DFT results

Compound, Functional, Result
Pmc21 AlGaN2(100) [wurtzite (11-20)] on P-4m2 Ga2AsP(100) [zincblende (110)], r2SCAN+rVV10 with HSE06 band edges, band offset VBM(AlGaN₂) − VBM(Ga₂AsP) -1.95 eV; band offset CBM(AlGaN₂) − CBM(Ga₂AsP) 0.68 eV
monoclinic HgCdO₂(100)/orthorhombic RuAs₂(010) heterojunction, r2SCAN+rVV10 with HSE06 band edges, band offset VBM(HgCdO₂) − VBM(RuAs₂) -0.89 eV; band offset CBM(HgCdO₂) − CBM(RuAs₂) -0.03 eV
P-1 Bi4O7(010) on P-3m1 CaMg2Sb2(0001), r2SCAN+rVV10 with HSE06 band edges, band offset VBM(Bi₄O₇) − VBM(CaMg₂Sb₂) -1.55 eV; band offset CBM(Bi₄O₇) − CBM(CaMg₂Sb₂) -0.64 eV
rhombohedral InSe(0001)/trigonal CaZn₂P₂(0001) heterojunction, r2SCAN+rVV10 with HSE06 band edges, band offset VBM(InSe) − VBM(CaZn₂P₂) -1.41 eV; band offset CBM(InSe) − CBM(CaZn₂P₂) -1.79 eV
monoclinic Nb₂O₅(100)/tetragonal Sr₃SiO₅(110) heterojunction, r2SCAN+rVV10 with HSE06 band edges, band offset VBM(Nb₂O₅) − VBM(Sr₃SiO₅) -1.47 eV; band offset CBM(Nb₂O₅) − CBM(Sr₃SiO₅) -2.98 eV
monoclinic LuNbO₄(110)/cubic FeSi(100) heterojunction, r2SCAN+rVV10 with HSE06 band edges, band offset VBM(LuNbO₄) − VBM(FeSi) -2.46 eV; band offset CBM(LuNbO₄) − CBM(FeSi) 1.29 eV
cubic ZnS(110)/tetragonal PbTiO₃(100) heterojunction, r2SCAN+rVV10 with HSE06 band edges, band offset VBM(ZnS) − VBM(PbTiO₃) 0.57 eV; band offset CBM(ZnS) − CBM(PbTiO₃) 1.11 eV
tetragonal FeF₂(110)/SiO₂(100) (P4₁2₁2) heterojunction, r2SCAN+rVV10 with HSE06 band edges, band offset VBM(FeF₂) − VBM(SiO₂) 3.22 eV; band offset CBM(FeF₂) − CBM(SiO₂) -0.63 eV